compound  space group  case  functional  remark  result
CsCl-type ScAu  -  r2SCAN-relaxed structure  HSE06 + Boltzmann transport with a constant mean free path  the same calculation in r2SCAN missed its lab check; the lattice has imaginary phonons at 295 K in one or more functionals  weak-field ordinary Hall coefficient at 295 K 0.567 ×10⁻¹⁰ m³/C
ZrPdSi  #62  r²SCAN geometry, b < a < c setting  r2SCAN + Boltzmann transport with a constant mean free path  this method missed its lab check; the bands' parts of the mean Hall coefficient nearly cancel, so unequal scattering could change even its sign  ordinary low-field Hall coefficient R_H for B ∥ a at 295 K (negative for electrons) -196 ×10⁻¹⁰ m³/C; weak-field ordinary Hall coefficient at 295 K with the magnetic field along the b axis 79.3 ×10⁻¹⁰ m³/C; low-field ordinary Hall coeff. (295 K, B ∥ c, n-type negative) 60.6 ×10⁻¹⁰ m³/C; 295 K ordinary Hall coeff. (low field, avg. over directions, − for electrons, + for holes) -18.8 ×10⁻¹⁰ m³/C
BaAg2Sn2  #139  r2SCAN-relaxed structure  LAK + Boltzmann transport with a constant relaxation time  the same calculation in r2SCAN missed its lab check on Hall coefficients for a constant mean free path  ordinary low-field Hall coefficient R_H for B ∥ a at 295 K (negative for electrons) 1.79 ×10⁻¹⁰ m³/C; low-field ordinary Hall coeff. (295 K, B ∥ c, n-type negative) -0.125 ×10⁻¹⁰ m³/C; 295 K ordinary Hall coeff. (low field, avg. over directions, − for electrons, + for holes) 1.15 ×10⁻¹⁰ m³/C
ZrPtGa  P-62c  r2SCAN structure  HSE06 + Boltzmann transport with a constant relaxation time  the same calculation in r2SCAN missed its lab check on Hall coefficients for a constant mean free path; so anisotropic that a polycrystal's value can lie far from the mean  ordinary low-field Hall coefficient R_H for B ∥ a at 295 K (negative for electrons) -7.20 ×10⁻¹⁰ m³/C; low-field ordinary Hall coeff. (295 K, B ∥ c, n-type negative) -11.4 ×10⁻¹⁰ m³/C; 295 K ordinary Hall coeff. (low field, avg. over directions, − for electrons, + for holes) -8.59 ×10⁻¹⁰ m³/C
monoclinic cobalt monogermanide  -  crystal structure from r²SCAN, cell edges b, c, a in order of increasing length  LAK + Boltzmann transport with a constant relaxation time  the same calculation in r2SCAN missed its lab check on Hall coefficients for a constant mean free path; so anisotropic that a polycrystal's value can lie far from the mean  295 K ordinary Hall coeff. (low field, avg. over directions, − for electrons, + for holes) 0.205 ×10⁻¹⁰ m³/C
TiP-type zirconium monophosphide  -  -  r2SCAN + Boltzmann transport with electron-phonon scattering  this method missed its lab check on Hall coefficients for a constant mean free path  ordinary low-field Hall coefficient R_H for B ∥ a at 295 K (negative for electrons) -15.9 ×10⁻¹⁰ m³/C; low-field ordinary Hall coeff. (295 K, B ∥ c, n-type negative) -5.89 ×10⁻¹⁰ m³/C; 295 K ordinary Hall coeff. (low field, avg. over directions, − for electrons, + for holes) -12.6 ×10⁻¹⁰ m³/C; phonon-limited Hall mobility at 295 K from direction-averaged transport coefficients 43 cm2/V·s
TlMo6S8  #148  r2SCAN-relaxed structure  LAK + Boltzmann transport with a constant relaxation time  the same calculation in r2SCAN missed its lab check on Hall coefficients for a constant mean free path  ordinary low-field Hall coefficient R_H for B ∥ a at 295 K (negative for electrons) -16.3 ×10⁻¹⁰ m³/C; low-field ordinary Hall coeff. (295 K, B ∥ c, n-type negative) -9.79 ×10⁻¹⁰ m³/C; 295 K ordinary Hall coeff. (low field, avg. over directions, − for electrons, + for holes) -14.1 ×10⁻¹⁰ m³/C
HfMoGe  #62  r²SCAN geometry, b < a < c setting  r2SCAN + SOC + Boltzmann transport with a constant mean free path  the same calculation in r2SCAN missed its lab check; a component's sign depends on the scattering that is assumed  ordinary low-field Hall coefficient R_H for B ∥ a at 295 K (negative for electrons) 0.686 ×10⁻¹⁰ m³/C; weak-field ordinary Hall coefficient at 295 K with the magnetic field along the b axis -5.09 ×10⁻¹⁰ m³/C; low-field ordinary Hall coeff. (295 K, B ∥ c, n-type negative) 0.567 ×10⁻¹⁰ m³/C; 295 K ordinary Hall coeff. (low field, avg. over directions, − for electrons, + for holes) -1.28 ×10⁻¹⁰ m³/C